Computed values

HISS run on baddeleyite-type hafnium oxide, point defect Moᵢ, net spin 1 μB at charge +3 and 2 μB at charge +2, in a metastable form at charge +2 (remark: a lower electronic state was found; such values missed their lab check) finished: Franck–Condon energy EFC in final charge state +3, from the ground-state geometry of initial charge state +2 = 1.51 eV, Huang–Rhys factor S for relaxation in charge state +3 from the geometry of charge state +2 = 45, effective phonon energy at charge +3, +3/+2 configuration coordinate = 29 meV, Franck–Condon energy EFC in final charge state +2, from the ground-state geometry of initial charge state +3 = 1.51 eV, Huang–Rhys factor S for relaxation in charge state +2 from the geometry of charge state +3 = 63, effective phonon energy at charge +2, +3/+2 configuration coordinate = 21 meV
HISS run on alpha-quartz silica, point defect P_O, net spin 1 μB at charge +4 and 0 μB at charge +3, in a metastable form at charge +3 (remark: it has rearranged away from the named sites; one charge is never the lowest (negative U); a lower electronic state was found; an unsure charge correction; such values missed their lab check) finished: Franck–Condon energy EFC in final charge state +4, from the ground-state geometry of initial charge state +3 = 1.22 eV, Huang–Rhys factor S for relaxation in charge state +4 from the geometry of charge state +3 = 26, effective phonon energy at charge +4, +4/+3 configuration coordinate = 38 meV, Franck–Condon energy EFC in final charge state +3, from the ground-state geometry of initial charge state +4 = 1.18 eV, Huang–Rhys factor S for relaxation in charge state +3 from the geometry of charge state +4 = 29, effective phonon energy at charge +3, +4/+3 configuration coordinate = 33 meV